First-principles data

When a rhodium-for-silicon substitution (Rh(Si)) in MoSi2 (I4/mmm, #139) (chemical potentials bounded by the elemental phases or spontaneous vacancy formation, competing compounds not considered) is calculated with PBEsol on r2SCAN geometries (remark: not checked against measurements; may not be converged with the cell's size), the defect formation energy of dissolved Rh, Mo-rich chemical potentials, bulk Rh reference is 1.79 eV and the defect formation energy of dissolved Rh, Si-rich chemical potentials, bulk Rh reference is 2.69 eV.
When an yttrium-for-silicon substitution (Y(Si)) in TiSi (Pnma, #62) is calculated with RPBE on r2SCAN geometries (remark: not checked against measurements), the heat of solution of yttrium (references: bulk Y and bulk Si) is 4.50 eV.
We ran r2SCAN+rVV10 on rescaled r2SCAN geometries on sulfur at an interstitial site (S(i)) in Ni3Al (Pm-3m, #221) (preferred site, S with 6 Ni nearest neighbors, H2S as S source and H2 as by-product) (remark: not checked against measurements; run without spin, though r2SCAN would give the crystal moments) and found that its E_sol (no ZPE) is 1.35 eV and its E_sol incl. r2SCAN ZPE is 1.30 eV.
We ran r2SCAN on B trapped at a vacancy of Zr in ZrC (Fm-3m) (B next to 4 C, host C displaced off the lattice sites, including the vacancy's formation, B taken from α-rhombohedral B, removed Zr referred to the pure element) (remark: not checked against measurements) and found that its E_sol (no ZPE) is 6.60 eV.
We ran r2SCAN on Ga on Ti's site in TiSi2 (Cmcm) (remark: not checked against measurements) and found that its heat of solution of gallium (references: bulk Ga and bulk Ti) is 4.96 eV.
When interstitially incorporated Ni in amorphous As2Se3 (net charge +1, Fermi energy at midgap, cell average over ground-state sites) is calculated with HSE06 on r2SCAN geometries (remark: not checked against measurements; a learned potential made the glass; the guest binds to a flaw of the glass in some cells), the solution energy relative to a free Ni atom is -3.72 eV.
When a cadmium-for-nickel substitution (Cd(Ni)) in Ni2Si (Pnma, #62) (lowest of the nonequivalent sites, elemental-reference or zero-vacancy-energy bounds for the rich limits, equilibrium with other compounds disregarded) is calculated with RPBE on r2SCAN geometries (remark: not checked against measurements), the defect formation energy of dissolved Cd, Ni-rich chemical potentials, bulk Cd reference is 2.58 eV and the defect formation energy of dissolved Cd, Si-rich chemical potentials, bulk Cd reference is 1.81 eV.
We ran r2SCAN+rVV10 on rescaled r2SCAN geometries on the bound B–vacancy pair, with the vacancy on the N site, in TaN (P-62m, #189) (5-fold Ta-coordinated B, relative to the defect-free host, chemical potentials of α-rhombohedral B and pure N) (remark: not checked against measurements) and found that its E_sol (no ZPE) is 2.54 eV.
When F trapped at a vacancy of Ta in Ta5N6 (P63/mcm) (the lowest of the inequivalent Ta sites, F next to 2 Ta and 4 N, including the vacancy's formation, F taken from HF with release of H2, removed Ta referred to the pure element) is calculated with RPBE on rescaled r2SCAN geometries (remark: not checked against measurements; the real crystal is probably full of vacancies, unlike this ideal one; a site further from the vacancy may bind it more), the E_sol (no ZPE) is 2.63 eV and the E_sol incl. r2SCAN ZPE is 2.61 eV.
We ran PBEsol on r2SCAN geometries on a sodium-for-niobium substitution (Na(Nb)) in Nb2N (P-31m, #162) (remark: not checked against measurements) and found that its heat of solution of sodium (references: bulk Na and bulk Nb) is 2.80 eV.
When an extra Sb atom in amorphous Ta50N32O18 (relaxed from the largest voids, mean over sites) is calculated with r2SCAN (remark: not checked against measurements; a learned potential made the glass; the glass settled further at some sites), the solution energy with respect to elemental bulk Sb is 1.12 eV.
When a calcium-for-aluminum substitution (Ca(Al)) in Mo3Al (Pm-3n, #223) (chemical potentials bounded by the elemental phases or spontaneous vacancy formation, competing compounds not considered) is calculated with PBEsol on r2SCAN geometries (remark: not checked against measurements), the defect formation energy of dissolved Ca, Mo-rich chemical potentials, bulk Ca reference is 3.63 eV and the defect formation energy of dissolved Ca, Al-rich chemical potentials, bulk Ca reference is 4.59 eV.
When chlorine at an interstitial site (Cl(i)) in Au (Fm-3m, #225) (energetically most favorable site, Cl supplied by HCl precursor, H2 given off) is calculated with RPBE on rescaled r2SCAN geometries (remark: not checked against measurements; the small cell strains the interstitial, raising its energy), the E_sol (no ZPE) is 4.02 eV and the E_sol incl. r2SCAN ZPE is 4.02 eV.
When one Xe atom in amorphous TiSi2O6 (at one cell's lowest site, centred 3.06 Å from the nearest atom of the undisturbed glass, closest contact Xe to O 3.22 Å) is calculated with rev-vdW-DF2 on r2SCAN+rVV10 geometries (remark: not checked against measurements; a learned potential made the glass), the dissolution energy (referenced to the free gas, negative if favorable) is -0.15 eV.
When boron at an interstitial site (B(i)) in VC (Fm-3m, #225) (energetically preferred site, B with 4 C and 4 V neighbors, B2H6 as the B source, H2 released) is calculated with r2SCAN+rVV10 on rescaled r2SCAN geometries (remark: not checked against measurements; run without spin, though r2SCAN would give the crystal moments), the E_sol (no ZPE) is 1.83 eV and the E_sol incl. r2SCAN ZPE is 1.52 eV.
We ran r2SCAN on an osmium-for-molybdenum substitution (Os(Mo)) in Mo2C (Pbcn, #60) (remark: not checked against measurements) and found that its heat of solution of osmium (references: bulk Os and bulk Mo) is 1.17 eV.